Computed values

With r2SCAN, we obtain for kieserite-type MgSeO4·H2O [C2/c, No. 15] a mean phonon frequency (Mg) of 312 cm-1, a mean phonon frequency (H) of 1707 cm-1, a mean phonon frequency (Se) of 345 cm-1 and a mean phonon frequency (O) of 458 cm-1. With r2SCAN, we obtain for orthorhombic Ca3Ru2O7 [Cmc2_1, No. 36] a mean phonon frequency (Ca) of 212 cm-1, a mean phonon frequency (Ru) of 245 cm-1 and a mean phonon frequency (O) of 390 cm-1. Calculations on Sr2H3I [P-3m1] with r2SCAN yield a mean phonon frequency (Sr) of 109 cm-1, a mean phonon frequency (H) of 787 cm-1 and a mean phonon frequency (I) of 74 cm-1. Calculations on rhombohedral K3Ag3As2 [R-3m, No. 166] with r2SCAN+rVV10 yield a mean phonon frequency (K) of 105 cm-1, a mean phonon frequency (Ag) of 98 cm-1 and a mean phonon frequency (As) of 141 cm-1. Calculations on cubic Cs2KIrO6 [Fm-3m, No. 225] with r2SCAN yield a mean phonon frequency (Cs) of 62 cm-1, a mean phonon frequency (K) of 152 cm-1, a mean phonon frequency (Ir) of 199 cm-1 and a mean phonon frequency (O) of 401 cm-1. With r2SCAN, we obtain for monoclinic GaAl2CrS6 [C2/c, No. 15] a mean phonon frequency (Ga) of 142 cm-1, a mean phonon frequency (Al) of 326 cm-1, a mean phonon frequency (Cr) of 230 cm-1 and a mean phonon frequency (S) of 260 cm-1. With r2SCAN+rVV10, we obtain for alpha-PtO2 [P-3m1, No. 164] a mean phonon frequency (Pt) of 205 cm-1 and a mean phonon frequency (O) of 542 cm-1. Calculations on monoclinic LaNbO4 [P2/c, No. 13] with r2SCAN yield a mean phonon frequency (La) of 141 cm-1, a mean phonon frequency (Nb) of 259 cm-1 and a mean phonon frequency (O) of 415 cm-1.